DFT results

Formula, Symmetry, System, Functional, Remark, Result
Hf2S6Zr, #8, +1% uniaxial strain along [100], r2SCAN+D3(BJ)-ATM+SOC, -, E_strained − E_unstrained 0.705 meV atom⁻¹; stress along the uniaxial loading direction (positive for tension) 1.021 GPa
ScSbO4, Cmmm, -1.6% uniaxial strain along [010], WC, -, calculated minimum vertical band gap 1.355 eV
AuMnNi, #107, -, BLYP, not the ground state, "near-Fermi-level density of states (DOS, window half-width ≈ 0.2 eV) 0.666 states/eV per atom; average vF 3.685 10⁵ m/s; spin polarization near the Fermi level -35.18 %; largest atomic spin magnetic moment 3.603 Bohr magnetons"
Hg5S3Se2, #160, -, GGA-PBEsol, "doubtful; metallic, and in good metals electrons carry most of the heat; the lattice part leaves out scattering by electrons, so may be too high", κL along the c axis at room temperature 0.625 W/(m·K)